First-principles data

Formula  Symmetry  Case  Method  Remark  Result
tetragonal Sr$_2$MgMoO$_6$  -  Mg$_{Mo}$  r²SCAN with HSE06 band edges  further charges may be stable  no. of unpaired e⁻ (charge +1) 3; no. of unpaired e⁻ (charge -2) 2; no. of unpaired e⁻ (charge -3) 1; no. of unpaired e⁻ (charge -4) 0.00
Pb(OH)Cl  C2/m  S on O's site  r²SCAN+rVV10 with HSE06 band edges  -  no. of unpaired e⁻ (charge +2) 0.00; no. of unpaired e⁻ (charge +1) 1; no. of unpaired e⁻ (charge 0) 0.00; no. of unpaired e⁻ (charge -2) 0.00
tetragonal MgAs$_4$  #92  C$_{As}$, site multiplicity 8, Wyckoff letter b, coordinates 0.07, 0.68, 0.8  r²SCAN with HSE06 band edges  -  no. of unpaired e⁻ (charge +1) 0.00; no. of unpaired e⁻ (charge 0) 1; no. of unpaired e⁻ (charge -1) 0.00
trigonal SnB$_2$O$_3$F$_2$  #157  N$_{O}$  r²SCAN+rVV10 with HSE06 band edges  further charges may be stable  no. of unpaired e⁻ (charge 0) 1; no. of unpaired e⁻ (charge -1) 0.00
cubic CdZn$_7$Se$_8$  #216  V$_{Zn}$, site multiplicity 4, Wyckoff letter b, coordinates 0.5, 0.5, 0.5  r²SCAN with HSE06 band edges  -  no. of unpaired e⁻ (charge +2) 0.00; no. of unpaired e⁻ (charge -1) 1; no. of unpaired e⁻ (charge -2) 0.00
SrSeO3  P21/m  Y on Sr's site  r²SCAN with HSE06 band edges  -  no. of unpaired e⁻ (charge +1) 0.00; no. of unpaired e⁻ (charge 0) 1; no. of unpaired e⁻ (charge -1) 0.00
orthorhombic In$_2$TiO$_5$  #62  V$_{In}$, crystallographic site 4c, frac. coords. [0.1, 0.25, 0.08]  r²SCAN with HSE06 band edges  further charges may be stable  no. of unpaired e⁻ (charge +3) 0.00; no. of unpaired e⁻ (charge +2) 1; no. of unpaired e⁻ (charge +1) 2; no. of unpaired e⁻ (charge -1) 0.00; no. of unpaired e⁻ (charge -3) 0.00
Sr8PtSi2O14  C2  Al on Si's site  r²SCAN with HSE06 band edges  further charges may be stable  no. of unpaired e⁻ (charge 0) 1; no. of unpaired e⁻ (charge -1) 0.00
orthorhombic Li$_2$PdO$_2$  #71  Pd$_{i}$  r²SCAN with HSE06 band edges  -  no. of unpaired e⁻ (charge +2) 2; no. of unpaired e⁻ (charge +1) 1; no. of unpaired e⁻ (charge 0) 0.00; no. of unpaired e⁻ (charge -2) 2
orthorhombic CaY$_2$S$_4$  #62  N$_{S}$, crystallographic site 4c, frac. coords. [0.47, 0.25, 0.12]  r²SCAN with HSE06 band edges  -  no. of unpaired e⁻ (charge +2) 1; no. of unpaired e⁻ (charge +1) 0.00; no. of unpaired e⁻ (charge 0) 1; no. of unpaired e⁻ (charge -1) 0.00
rhombohedral HgCdO$_2$  #166  O$_{i}$  r²SCAN with HSE06 band edges  further charges may be stable  no. of unpaired e⁻ (charge 0) 0.00; no. of unpaired e⁻ (charge -1) 1; no. of unpaired e⁻ (charge -2) 0.00
triclinic K$_2$Au$_2$SnS$_4$  #2  Ba$_{Au}$, on the 2i (0.47, 0.28, 0.18) site  r²SCAN+rVV10 with HSE06 band edges  -  no. of unpaired e⁻ (charge +1) 0.00; no. of unpaired e⁻ (charge 0) 1; no. of unpaired e⁻ (charge -1) 0.00